Simulation summary

Q: What does HSE06 (VASP, on relaxed structures) give for a single Be hop via Si⁰-Si²⁺-O (Si(001)/SiO$_{2}$ interface, model A, entry no. 12, r(Si-Si) = 2.33 Å, θ(Si-O-Si) = 138°, strain ε = +2.0%)?
A: The energy change in the hop is -1.71 eV and the migration barrier is 0.404 eV.

Task: estimate the PET-MAD (a learned potential) result for Si hopping along Si⁰-C(for Si³⁺)-O at a Si(111)/SiO2 interface, model A (entry 80: Si-Si 2.39 Å, Si-O-Si 152°) at +1.4% strain.
Answer: energy change in the hop -0.171 eV and migration barrier 0.585 eV

Task: estimate the HSE06 result for interfacial C migration in Si(001)/SiO$_{2}$ (model A, path O-Si⁴⁺-O, site 31, Si-O-Si angles 161°, 148°).
Answer: energy change in the hop -0.651 eV and migration barrier 2.40 eV

Task: estimate the PET-MAD (a learned potential) result for S migration along Si²⁺-O-Si⁴⁺ at the Si(001)/SiO$_{2}$ interface under +2.0% strain (model B, across site 21, Si-O-Si angle 150°).
Answer: energy change in the hop 0.270 eV and migration barrier 1.21 eV

Task: estimate the HSE06 (VASP, on a learned potential's structure) result for the Si hop via Si1+–O–Si4+ at the (110) Si/SiO$_{2}$ interface (model A, strain ε = -0.1%, across 8, θ_Si–O–Si = 135°).
Answer: energy change in the hop 1.38 eV and migration barrier 1.97 eV

Task: estimate the PET-MAD (a learned potential) result for B hopping along Si²⁺-N(for O)-Ge(for Si⁴⁺) at a Si(001)/SiO2 interface, model B (across 27: Si-O-Si 157°) at +7.5% strain.
Answer: energy change in the hop -0.0818 eV and migration barrier 1.52 eV

Q: What does r²SCAN (CP2K, relaxed) give for Pb hopping along Si²⁺-O-Si⁴⁺ at a rough Si(001)/SiO2 interface (across 15: Si-O-Si 142°)?
A: The energy change in the hop is 0.515 eV and the migration barrier is 0.515 eV.

Q: What does PET-MAD (a learned potential) give for Si(111)/SiO$_{2}$ interfacial Pd hop (path Si⁰-Si³⁺-O, model A, entry #45, r(Si-Si) = 2.36 Å, θ(Si-O-Si) = 141°, charge -1)?
A: The energy change in the hop is 3.16 eV and the migration barrier is 3.22 eV.

Q: What does PET-MAD (a learned potential) give for an O–Si(IV)–O jump of oxygen in a-SiO$_{2}$ (model A, site 122, ∠Si–O–Si = 155°, 141°)?
A: The energy change in the hop is 0.322 eV and the migration barrier is 2.17 eV.

Task: estimate the r²SCAN (VASP, relaxed, arrangements: 3, test path: True) result for Na hopping along Si⁰-Si²⁺-O at a Si(001)/SiO2 interface, model A (entry 11: Si-Si 2.33 Å, Si-O-Si 138°) at +3.0% strain.
Answer: energy change in the hop -0.480 eV and migration barrier 0.3 eV

Q: What does PET-MAD (a learned potential) give for H hopping along Si³⁺-Si³⁺-CH2(for O) at a Si(110)/SiO2 interface, model H (entry 10: Si-Si 2.32 Å, Si-O-Si 122°) at +3.0% strain?
A: The energy change in the hop is 0.0732 eV and the migration barrier is 1.74 eV.

Task: estimate the r²SCAN (VASP, on a learned potential's structure) result for P hopping along O-Si⁴⁺-O at a Si(111)/SiO2 interface, model A (around 36: Si-O-Si 159° and 132°).
Answer: energy change in the hop 0.791 eV and migration barrier 2.33 eV

Q: What does PET-MAD (a learned potential) give for carbon moving from the NH-substituted O site past Si⁴⁺ to O at the +6.0%-strained interface between Si(001) and SiO$_{2}$ (model A, Si–O–Si angles of 126° and 162° around site 4)?
A: The energy change in the hop is 1.35 eV and the migration barrier is 2.51 eV.

Q: What does PET-MAD (a learned potential) give for Ga hopping along Si³⁺-Si³⁺-S(for O) at a Si(001)/SiO2 interface, model B (entry 1: Si-Si 2.26 Å, Si-O-Si 123°)?
A: The energy change in the hop is -0.598 eV and the migration barrier is 0.349 eV.

Q: What does HSE06 (VASP, on relaxed structures) give for B hopping along Si²⁺-N(for O)-Si⁴⁺ at a Si(001)/SiO2 interface, model A (across 21: Si-O-Si 148°) at +5.0% strain?
A: The energy change in the hop is 0.462 eV and the migration barrier is 1.87 eV.

Q: What does PET-MAD (a learned potential) give for the Li diffusion step along Si⁰–Si²⁺–O for entry 10 of Si(001)–SiO$_{2}$ interface model A (Si–Si separation of 2.37 Å, Si–O–Si angle of 138 degrees)?
A: The energy change in the hop is -1.02 eV and the migration barrier is 0.261 eV.